According to ωB97M-V//ωB97X-D3(BJ), the gas-phase dissociation NiCp2 → NiCp + Cp (remark: not checked against measurements) has a bond dissociation energy at 0 K of 3.38 eV. According to PBE0-D3(BJ)//ωB97X-D3(BJ), the vapor-phase dissociation of [InH$_3$]2 to two InH$_3$ molecules (remark: not checked against measurements) has a bond dissociation energy at 0 K of 0.97 eV. At the B2GP-PLYP-D3(BJ)//ωB97X-D3(BJ) level, the dissociation of BHF$_2$ into BHF and F in the gas phase (remark: not checked against measurements) shows a bond dissociation energy at 0 K of 7.35 eV. At the r2SCAN-D4//ωB97X-D3(BJ) level, the gas-phase dissociation Si(OMe)3(OiPr) → Si(OMe)3 + OiPr (remark: not checked against measurements) shows a bond dissociation energy at 0 K of 5.06 eV. At the ωB97M-V//ωB97X-D3(BJ) level, the gas-phase bond fission of IrI(CO)2 yielding Ir(CO)2 + I (remark: not checked against measurements; includes a large, rough spin-orbit shift) shows a bond dissociation energy at 0 K of 2.56 eV. According to r2SCAN-D4//ωB97X-D3(BJ), the dissociation of BaH$_2$ into BaH and H in the gas phase (remark: not checked against measurements) has a bond dissociation energy at 0 K of 2.41 eV. At the B2GP-PLYP-D3(BJ)//ωB97X-D3(BJ) level, the gas-phase dissociation borazine → H5B3N3 (SMILES [B]1NBNBN1) + H (remark: not checked against measurements) shows a bond dissociation energy at 0 K of 4.53 eV. At the CCSD(T)//ωB97X-D3(BJ) level, the dissociation of AuI$_2$ into AuI and I in the gas phase (remark: not checked against measurements) shows a bond dissociation energy at 0 K of 1.77 eV. According to PBE0-D3(BJ)//ωB97X-D3(BJ), the dissociation of MoF$_4$Cl$_2$ into MoF$_3$Cl$_2$ and F in the gas phase (remark: not checked against measurements) has a bond dissociation energy at 0 K of 3.13 eV. According to ωB97M-V//ωB97X-D3(BJ), the gas-phase dissociation Ge(O)Me2 → Ge(O)Me + CH3 (remark: not checked against measurements) has a bond dissociation energy at 0 K of 2.86 eV. According to B2GP-PLYP-D3(BJ)//ωB97X-D3(BJ), the gas-phase dissociation AlMe2(PH3) → AlMe2 + PH3 (remark: not checked against measurements) has a bond dissociation energy at 0 K of 0.40 eV. At the PBE0-D3(BJ)//ωB97X-D3(BJ) level, the gas-phase dissociation BCl3(NHMe2) → BCl2(NHMe2) + Cl (remark: not checked against measurements) shows a bond dissociation energy at 0 K of 4.86 eV. At the B2GP-PLYP-D3(BJ)//ωB97X-D3(BJ) level, the gas-phase dissociation PCl2(SH) → PCl(SH) + Cl (remark: not checked against measurements) shows a bond dissociation energy at 0 K of 3.16 eV. At the PBE0-D3(BJ)//ωB97X-D3(BJ) level, the dissociation of CrBr$_4$ into CrBr$_3$ and Br in the gas phase (remark: not checked against measurements) shows a bond dissociation energy at 0 K of 1.87 eV. According to B2GP-PLYP-D3(BJ)//ωB97X-D3(BJ), the dissociation of CoF$_2$(NH$_2$) into CoF(NH$_2$) and F in the gas phase (remark: not checked against measurements) has a bond dissociation energy at 0 K of 3.23 eV. According to CCSD(T)//ωB97X-D3(BJ), the gas-phase dissociation Ru(allyl)(CO) → Ru(CO) + allyl (remark: not checked against measurements; some of this molecule's thresholds have a large triples correction) has a bond dissociation energy at 0 K of 3.01 eV.